Q: What does DFT (r2SCAN) give for an O atom (bonded to 1 Ga and 2 Zn; 3.97 Å from the defect) at interstitial H (charge -1; as a hydroxyl; nearest metals Ga at 2.4 Å, Zn at 2.7 Å, In at 2.7 Å, In at 2.9 Å and Ga at 2.9 Å) in amorphous InGaZnO4 of low density (4.75 g/cm³) (remark: not checked against measurements; a learned potential made the glass; it may ionize in a larger cell; metals trap two of the electrons, and in HSE06 such forms are almost never as stable as charge +1; without the cell's charged background, about 0.2 eV higher per unit of positive charge; with the core hole its sign may differ)?
A: The initial-state O 1s core-level binding energy shift relative to the O average in the defect-free film is -0.25 eV and the initial-state oxygen 1s core-electron binding energy minus that of the same atom without the defect is -0.08 eV.